Simulation summary

Crystal  Symmetry  Theory  ΔE_f [eV atom⁻¹]
KUO2(NO3)3  C2/c  DFT-r2SCAN  -1.28
GaIr4Sc2Si3  P-4m2, #115  DFT-r2SCAN  -0.96
CsDyS2O8  P-3, #147  DFT-r2SCAN  -2.27
ordered Hf0.25Ti0.75Ga  Pmma, #51  DFT-r2SCAN  -0.46